First-principles data

HSE06 run on ScTaP2 (P4/mmm), on the lattice of ScZrP2 finished: calculated E_gap = 0.0 eV